First-principles data

1. YGaScInN$_4$ (Pmm2, orthorhombic): PBE (remark: doubtful: the cell and its end members may not have kept one structure) enthalpy of mixing ΔH$_{mix}$ from the Pmmm end members Y$_2$ScInN$_4$ and Ga$_2$ScInN$_4$ -16.98 meV/atom